Compound; Symmetry; Functional; Heat of formation [eV per atom]
Pb2ZrGeN4; Cm; MACE-MPA-0 (machine-learned potential); -0.19